Computed values

Crystal & Symmetry & System & Method & Remark & Result \\
\hline
trigonal Sc$_2$YN$_3$ & P$\bar{3}$m1 & +0.5% biaxial strain in the (0001) plane & DFT-PBEsol & - & lattice parameter along the a axis 3.272 angstrom; unit cell dimension c 15.91 angstrom; ρ$_{calc}$ 4.970 g cm⁻³; mean distance to the closest neighbouring atom 2.293 angstrom; distance from yttrium to the closest atom in its first coordination shell 2.371 angstrom; distance from Y to its farthest first-shell neighbor 2.371 angstrom \\
Co5Pd3Pb2Ge2 & Pmm2 & at 4.5 GPa & AM05 & - & theoretical bandgap energy 0.00 eV \\
tetragonal TaBiSr$_2$O$_6$ & I4/m & - & SevenNet-0 (machine-learned potential) & - & atomic volume 15.2 Å³/atom \\
trigonal Ga$_2$SbB$_3$As$_6$ & P3m1 & - & DFT (LDA) & - & atomic volume 16.8 Å³/atom \\
tetragonal NiMn$_2$Fe & P4/mmm & - & DFT-PBE & not the ground state; doubtful & atomic volume 11.0 Å³/atom \\
trigonal AlBP$_2$ & P3m1 & - & PET-MAD-S 1.6 (machine-learned potential) & - & bulk modulus K 96 GPa \\
trigonal Zn$_3$Cu$_3$OS$_5$ & P3m1 & at 3 GPa & PBE+D3(BJ) & - & density of states within about 0.4 eV of the Fermi energy 0.233 states/eV per atom \\
monoclinic Cs$_2$Ge$_2$Cl$_3$Br$_3$ & Cm & - & DFT-PBEsol & - & theoretical bandgap energy 0.74 eV \\